First-principles data

DFT (LDA) gives the (110) surface of Zr3Ni [Cmcm] (12.3 Å film) a work function of 3.7 eV. SCAN+rVV10 gives Sc2RuSn(110) surface [P4/mmm, no. 123] (film thickness 9.1 Å) a work function of 4.1 eV. vdW-DF3-opt1 predicts that a (110) film of CaY2Ru (about 10 Å thick (on the ordered crystal's own axes)) has a work function of 3.3 eV. DFT-r2SCAN predicts that HfCo2Ga5(100) surface [I4/mmm, no. 139] (film thickness 3.9 Å) has a work function of 4.3 eV. DFT-PBEsol predicts that Mg4AgCu(100) surface [I422, no. 97] (film thickness 9.7 Å) has a work function of 3.5 eV. HISS gives HfTaGe(100) surface [I4/mmm, no. 139] (film thickness 7.7 Å) a work function of 4.3 eV. DFT-PBEsol predicts that Zr4NbPd3(110) surface [P4/mmm, no. 123] (film thickness 4.8 Å) has a work function of 3.9 eV. DFT-PBEsol gives the (010) surface of Fe2Zr3Si4 [C2/m] (7.8 Å film) a work function of 4.4 eV. r²SCAN+rVV10 predicts that the (110) surface of SrCa2Al [P4mm] (8.2 Å film) has a work function of 3.0 eV. DFT-r2SCAN predicts that V4N2PAs(11-20) surface [P-6m2, no. 187] (film thickness 6.0 Å) has a work function of 4.6 eV. DFT-r2SCAN gives a (11-20)-oriented film of VTlF2 (ca. 10 Å thick, in the ordered crystal's own setting, outermost Tl sites occupied by Ga) a work function of 3.0 eV. DFT-r2SCAN predicts that the (11-20) surface of NaZrS2 [R-3m] (7.2 Å film) has a work function of 3.5 eV. r²SCAN+SOC predicts that TiV5W6(001) surface [Immm, no. 71] (film thickness 13.0 Å) has a work function of 4.9 eV. DFT-r2SCAN predicts that Ru3RhAl4(110) surface [P4/mmm, no. 123] (film thickness 8.4 Å) has a work function of 4.8 eV. DFT-PBEsol gives MnAlSi(010) surface [Pnma, no. 62] (film thickness 9.1 Å) a work function of 4.4 eV. DFT-r2SCAN predicts that TiVMoPt(110) surface [F-43m, no. 216] (film thickness 6.5 Å) has a work function of 4.6 eV. HSE12s gives Ru3CuAl2(10-10) surface [P-3m1, no. 164] (film thickness 14.5 Å) a work function of 4.8 eV. r²SCAN+D3(BJ) predicts that Pd5CuGa6(010) surface [Cmmm, no. 65] (film thickness 13.0 Å) has a work function of 4.8 eV. DFT-HSE06 predicts that ScVSb(001) surface [Pnma, no. 62] (film thickness 12.6 Å) has a work function of 3.6 eV. BLYP predicts that LaNiBi(110) surface [F-43m, no. 216] (film thickness 11.7 Å) has a work function of 3.1 eV. r²SCAN+SOC predicts that Au2Ga2Sn(0001) surface [P6_3/mmc, no. 194] (film thickness 12.8 Å) has a work function of 4.2 eV. DFT-HSE06 predicts that NiAu5In4(010) surface [C2/m, no. 12] (film thickness 8.0 Å) (remark: doubtful) has a work function of 4.3 eV. DFT-r2SCAN gives Ti2WSi2(100) surface [P4/mbm, no. 127] (film thickness 9.7 Å) a work function of 4.3 eV. HISS predicts that a 2D sheet of NbMoS2Se2 [C2/m, no. 12] (thickness of 2 layers) has a work function of 6.2 eV.